Calculated properties

rev-vdW-DF2 run on reaction Ru(PF3)2* → Ru(PF3)* + PF3* on Ru/Si-terminated CsCl-type RuSi(110) precovered with 6.2 P per nm², slab cell with a surface area of 0.97 nm² (remark: this method missed its lab check on clean surfaces' barriers; the surface itself rearranges; the layer rearranges into a higher form than its reference, and a lower one may exist) finished: activation barrier relative to the adsorbed reactant = 1.19 eV, reverse activation barrier from the separately adsorbed products = 1.00 eV
r2SCAN+rVV10 run on (Y, V) co-doped monoclinic ZrO2 (P21/c) with 6.25% Y and 6.25% V on the cation sites, fully relaxed, single Zr28Y2V2O64 SQS finished: mass density = 5.677 g/cc, effective polar-mode frequency = 334 1/cm
HSE06-D3(BJ)//r2SCAN+rVV10 with a CCSD(T) cluster correction run on low-cristobalite SiO2(101) carrying 4.9 single (Q³) SiOH groups per 100 Å², reaction O-As(NMe2)2* + H2O → O-As(NMe2)(OH)* + HNMe2 (co-reactant's ligand exchange; following O-H* + As(NMe2)3 → O-As(NMe2)2* + HNMe2; the grafted As is bonded to one O of the surface), A_cell = 1.63 nm² (remark: not checked against measurements; includes a rearrangement after desorption) finished: ΔE_des (gaseous product) = -0.38 eV
r2SCAN ΔSCF on r2SCAN+rVV10 geometries run on bare Rh(111), W atom (in F4W; bonded to 4 F, and to Rh of the surface) of the adsorbed product of the step WF5* → WF4* + F* (earlier: WF6 dissociates at its bond to F), coverage 1.01 per nm² (remark: its lab check passed, but had no case like this; its calibration, in a metal, may not carry over; the product may have lower forms; less sure for a transition metal in a compound) finished: W 4f7/2 binding energy (referenced to the Fermi level, calibrated to one measured line) = 34.17 eV
PBE0-D3(BJ)//ωB97X-D3(BJ) run on insertion channel of the gas-phase GeH2 + TiF4 reaction leading to Ti(GeH2F)F3 (remark: the same calculation in ωB97M-V missed its lab check on transition metals' reaction enthalpies; the bond is only partly broken in the product) finished: heat of reaction ΔH at 298 K = -52.9 kJ mol⁻¹
optB88-vdW//rev-vdW-DF2 run on reaction Si3H8* → SiH3SiH2* + SiH3* on Si-terminated MnP-type RhSi(011) (axes b < a < c) precovered with 4.4 PF3 per nm², slab cell with a surface area of 1.58 nm² (remark: the same calculation in rev-vdW-DF2 missed its lab check on clean surfaces' barriers; only an estimate, as no saddle converged; it binds differently on the clean surface; the clean surface's value is doubtful) finished: transition-state energy relative to that on the clean surface, both referenced to the gas phase = 0.35 eV
DFT (PBEsol) run on Pd diffusion along the Cu(111)/Ti-terminated TiN(111) coincidence interface, domain-matched at 4:3 surface unit cells, 30° twist, TiN carrying strains of -2.4% and -2.4% (remark: the same calculation in r2SCAN missed its lab check; an idealized interface) finished: activation energy for diffusion along [-101] (including any defect formation energy) = 1.74 eV, activation energy for diffusion along [1-21] (including any defect formation energy) = 1.74 eV
r2SCAN with half a core hole run on low-density amorphous InGaZnO4 (4.75 g/cm³), O atom (neighbours Ga at 1.83 Å (which has 4 O), Ga at 1.96 Å (5 O), In at 2.10 Å (6 O)), defect-free quenched configuration #6, spectral broadening 1 eV, measured ZnO peak used as the energy calibration standard (remark: not checked against measurements; a learned potential made the glass) finished: O K-edge XAS peak cross-section (1st of 3 peaks) = 1.08 Mb, O K-edge XANES peak height (absolute cross section, 2nd of 3 peaks) = 1.04 Mb, σ_peak (O K-edge XAS, peak 3 of 3) = 0.75 Mb
PBEsol + non-self-consistent spin-orbit coupling on rescaled r2SCAN geometries run on Al3Hf (I4/mmm), free-standing (112) slab, 2.35 nm thick,, TiAl3-type structure, 10 atomic layers, 300 K, conduction along [1-10] (remark: not checked against measurements) finished: Sharvin conductance per unit width = 8.58 G₀/nm, ballistic conductance normalised to cross-sectional area = 0.283 ×10¹⁵ S/m², specific ballistic conductance (G/A) divided by its bulk value = 0.621, (σ/τ)/(σ/τ)_bulk at equal constant τ = 0.360
r2SCAN meta-GGA run on amorphous phase of In-Ga-Zn-O with 1:1:2 cation stoichiometry, O atom (bonded to 2 Ga and 1 Zn; 3.11 Å from the defect) at interstitial H (charge -1; as H on metal; nearest metals Zn at 1.6 Å, Ga at 1.7 Å, Ga at 3.5 Å, In at 3.5 Å and In at 3.6 Å) (remark: such values missed their lab check; a learned potential made the glass; usually not the lowest form at this charge) finished: ¹⁷O quadrupolar coupling constant C_Q = 5.36 MHz, asymmetry parameter of the nuclear quadrupole interaction = 0.20
PBEsol on HSE06 geometries run on α-Al2O3 (R-3c), Nb on Al's site, charge -1, spin 3/2, about C3 symmetry, nucleus: Al with 6 O at 1.81 to 1.98 Å, 3.55 Å from the atom with the most spin, mean of 3 alike finished: quadrupole coupling constant C_Q(²⁷Al) = -4.31 MHz, integrated spin magnetization in the atom's Voronoi volume = 0.005 electrons
HISS run on O on As's site near the interface of Al2O3 on As-terminated In0.5Ga0.5As(001), 9.4 Å into the In0.5Ga0.5As from interface 2, the lower As-terminated (001) face of In0.5Ga0.5As against Al2O3, at a site bonded to 2 Ga + 2 In (remark: one site in one model; the same calculation in HSE06 missed its lab check) finished: disproportionation energy U_eff for 2 D^q → D^(q+1) + D^(q−1), q = 0 = -0.27 eV
rev-vdW-DF2 run on CHCHCHCHC adsorbed on Al/Ru-terminated RuAl(110) finished: net charge of the adsorbed species by Bader analysis = -1.27 e, adsorbate-induced work function change, one adsorbate per 1.01 nm² = -0.46 eV, largest harmonic frequency of the adsorbed species = 3072 1/cm
HSE06 hybrid DFT run on GaN, Fe substitutional on Ga paired with a P substitutional on N, charge 0, spin 5/2, about C3v symmetry, nucleus: Ga with 4 N at 1.94 to 1.96 Å, 4.8 Å from the atom with the most spin (remark: the isotropic part lacks core polarization) finished: principal value of A(⁶⁹Ga) closest to zero = 1.98 MHz, ⁶⁹Ga principal hyperfine coupling constant (second largest in magnitude) = 1.98 MHz, gallium-69 hyperfine parameter along the principal axis of strongest coupling = 3.31 MHz
r2SCAN+rVV10 run on one Ar atom on free-standing monolayer 1H-MoS2 with two S vacancies, one in each face and as close as they can be (remark: r2SCAN+rVV10 missed its lab check on the few such cases measured) finished: physisorption energy E_phys (negative if exothermic) = -0.149 eV
DD-RSH-CAM run on GeAsSe (Pnna), interstitial Pd (remark: a lower state may be missing; this method missed its lab check on levels) finished: zero-phonon line for electron capture in charge state +1 = 1.51 eV, reorganization energy for electron capture by the q = +1 defect = 0.34 eV, average vibrational quantum for electron capture by a centre of charge +1 = 12 meV, configuration-coordinate crossing-point barrier for electron capture by the +1 charge state = 0.99 eV, luminescence band maximum for radiative capture of an electron by the defect with charge +1 = 1.17 eV, spectral width of the emission at T = 300 K (e⁻ capture, initial q = +1) = 0.32 eV
PBEsol ΔSCF on r2SCAN+rVV10 geometries run on hydroxylated wz-ZnO(0001) (5.6 μ-OH nm⁻²), C atom (in C2H5O; bonded to 2 H, O and C) of the adsorbed product of the step OH* + EtOH → OEt* + H2O, at a coverage of 0.92/nm² (remark: the slab has an unscreened polarization field; the slab's own field lowers the top's lines by roughly 0.2 eV against the substrate's; the product may have lower forms) finished: C 1s BE (vs. E_vac of the adsorbate-free surface, one-point calibration to experiment) = 289.84 eV
LAK on r2SCAN geometries run on amorphous oxide of Ga and Zn in the atomic ratio 2:1, Ga atom (bonded to 4 O; 3.44 Å from the defect) at an O vacancy with one H 3.6 Å away (charge -1; as H on metal; the missing O was bonded to 2 Ga and 1 Zn; the metals nearest to the vacant site are Ga at 1.5 Å, Ga at 1.6 Å, Zn at 2.1 Å, Ga at 3.2 Å and Ga at 3.2 Å) (remark: such values missed their lab check; a learned potential made the glass; metals trap two of the electrons; includes a lasting rearrangement of the glass) finished: ⁷¹Ga C_Q = -17.8 MHz
r2SCAN meta-GGA run on amorphous Al2O3 between W(110) electrodes with 6.2 more O per nm², W atom (bonded to 2 O at 2.06 to 2.14 Å, 1 N at 2.13 Å and 6 W at 2.69 to 3.24 Å; bonded to the added N; in the electrode's outer plane) at N on O's site (1.2 Å outside the electrode's outer plane) in a stack (remark: one small model of the interface; the stack has a lower, rebuilt form) finished: net atomic charge of W from Bader analysis of the ground state = 0.94 e
HSE06 (partly with r2SCAN force constants) + T-matrix and Boltzmann transport run on monoclinic ZrO2 (P21/c), Mg substitutional on Zr, defects of charge -2 at 1×10²⁰ cm⁻³, 300 K, single-mode relaxation time approximation, no scattering by free electrons or holes (remark: the same calculation in r2SCAN missed its lab check on dopants that give free carriers; the defect's scattering is probably a little low; the host's anharmonic force constants fit less well than usual) finished: phonon mean free path at 50% cumulative thermal conductivity = 22 nm
B3LYP-D4/C-PCM run on H2SO5-driven aqueous oxidation of the Si-C bond of the cluster Si(OH)2F-CH2SiH3, modelling SiC or SiCO, 3 extra explicit H2O, preassociated etchant at 1 mol/L, multistep oxidation (remark: this method missed its lab check) finished: free energy rise between the two structures that determine the ωB97M-V barrier (25 °C) = 112.2 kJ mol⁻¹
HSE06 on r2SCAN geometries run on amorphous phase of In-Ga-Zn-O with 2:3:1 cation stoichiometry, O atom (bonded to 1 In and 2 Ga; 2.53 Å from the defect) at interstitial H (charge -1; as H on metal; nearest metals In at 1.9 Å, In at 2.0 Å, Ga at 3.0 Å, Ga at 3.2 Å and In at 3.4 Å) (remark: such values missed their lab check; a learned potential made the glass; the structure isn't a minimum in HSE06; usually not the lowest form at this charge; the sign means little, as η is near 1) finished: ¹⁷O quadrupolar coupling constant C_Q = 4.59 MHz
r2SCAN meta-GGA run on amorphous phase of In-Ga-Zn-O with 4:1:1 cation stoichiometry, O atom (bonded to 3 In and 1 Ga; 3.18 Å from the defect) at an O vacancy with one H 3.2 Å away (charge -1; as H on metal; the missing O was bonded to 2 In, 1 Ga and 1 Zn; the metals nearest to the vacant site are Ga at 1.5 Å, In at 1.9 Å, In at 2.1 Å, Ga at 3.7 Å and In at 3.8 Å) (remark: not checked against measurements; a learned potential made the glass; it may ionize in a larger cell; metals trap two of the electrons, and in HSE06 such forms are almost never as stable as charge +1; includes a lasting rearrangement of the glass; without the cell's charged background, about 0.2 eV higher per unit of positive charge; with the core hole its sign may differ) finished: initial-state O 1s core-level binding energy shift relative to the O average in the defect-free film = 0.60 eV, O 1s binding energy shift in the initial-state approximation, relative to the same atom without the defect = 0.26 eV
HSE06 ΔSCF on r2SCAN+rVV10 geometries run on pristine (0001) facet of β-phase Si3N4, N atom (in C8H21N2Si; bonded to 2 C and Si, and to Si of the surface) of reacted SiH2(NEt2)2 (split into C8H21N2Si (on N and Si) and H (on Si)), at a coverage of 0.67/nm² (remark: its lab check passed, but had no case like this; the surface is metastable, as it has a lower form; other products may be lower) finished: N 1s BE (vs. E_vac of the adsorbate-free surface, one-point calibration to experiment) = 405.99 eV, N 1s binding energy shift relative to the substrate peak = 3.34 eV
B3LYP-D4/C-PCM run on 2nd TS of Sn-O scission in SnO2 wet etching (etchant HF, water solvent, cluster model SnF3-OSn(OH)3), 3 further explicit waters, etchant at 1 mol/L, a path on which the metal first binds the new group; at this point: Sn-O breaks finished: Sn–O(leaving group) distance = 3.465 Å, magnitude of the imaginary vibrational frequency = 51 1/cm
dielectric-dependent range-separated hybrid r2SCAN run on in-plane C_Te + V_Te pair in a suspended 2H-MoTe2 monolayer finished: favoured charge state q for E_F in the middle of the gap = 0.00 e, highest accessible stable charge state q = 1 e, minimum stable charge state = -1 e
LAK ΔSCF on r2SCAN geometries run on Mo(110)/a-SiO2/Mo(110) stack with 1.8 extra O atoms per nm², Si atom (bonded to 4 O at 1.57 to 1.67 Å; 3.0 Å from the defect's centre; 4.5 Å into the amorphous SiO2 from the electrode's outer plane) at Mg on Si's site (3.2 Å into the amorphous SiO2 from the electrode's outer plane) in a stack (remark: atoms' shifts narrowly missed their lab check; one small model of the interface; the stack has a lower, rebuilt form; includes a wider rearrangement of the stack; the frozen core made Si's shifts 12% too large in test molecules) finished: Si 2p BE shift vs. the same atom without the defect = -0.63 eV
ωB97X-D3(BJ) run on the gas-phase protolysis SiH2ClF + HF → SiH2F2 + HCl finished: molar reaction entropy Δ_rS at T = 298 K and p = 1 bar = -4.7 J/(mol K), zero-point energy difference (products minus reactants) = -3.6 kJ mol⁻¹
harmonic transition-state theory on rev-vdW-DF2 run on splitting of surface-bound Si3H8 into surface-bound SiH3SiHSiH3 and one hydrogen adatom on the Si termination of C54-TiSi2(111) precovered with CH3CH(CH3)O at an areal density of 4.4 nm⁻², slab cell with a surface area of 1.36 nm² (remark: this method missed its lab check on clean surfaces' barriers; the layer has a lower arrangement that the search missed; the surface itself rearranges; counts from the reactant's rearranged layer; the top may be too high, as its layer is in a higher form than the reactant's; the search may have missed a lower arrangement of the layer) finished: decadic logarithm of the reactive sticking coefficient at 300 °C in the absence of blocking by the layer = -21.3
r2SCAN meta-GGA run on amorphous In-Ga-Zn oxide (In:Ga:Zn = 5:1:3), In atom (bonded to 5 O; to 6 O without the defect; 2.45 Å from the defect) at interstitial H (charge +1; as a hydroxyl; nearest metals In at 2.5 Å, Ga at 2.5 Å, Zn at 2.9 Å, In at 2.9 Å and In at 3.1 Å) (remark: such values missed their lab check, which had only other elements; a learned potential made the glass; includes a lasting rearrangement of the glass) finished: ¹¹⁵In C_Q = 263 MHz, asymmetry parameter of the nuclear quadrupole interaction = 0.63
ωB97X-D3(BJ) run on the reactant complex of the gas-phase oxidative addition RhCl3 + SiHCl3 → RhH(SiCl3)Cl3, singlet finished: Rh···Cl separation in the additional bonding contact between the reactants = 2.55 Å, MBO of the extra Rh–Cl bond between the two reactants = 0.33, net charge of the first reactant fragment from Hirshfeld population analysis = -0.29 e
LAK on r2SCAN geometries run on amorphous phase of In-Ga-Zn-O with 1:3:6 cation stoichiometry, O atom (bonded to 1 In, 1 Ga and 1 Zn; 3.98 Å from the defect) at an O vacancy with one H 2.3 Å away (charge -1; as H on metal; the missing O was bonded to 1 Ga and 3 Zn; the metals nearest to the vacant site are Ga at 1.5 Å, Zn at 1.7 Å, Zn at 1.7 Å, Zn at 2.6 Å and In at 3.4 Å) (remark: such values missed their lab check; a learned potential made the glass; metals trap two of the electrons, and in HSE06 such forms are almost never as stable as charge +1) finished: ¹⁷O quadrupolar coupling constant C_Q = 3.57 MHz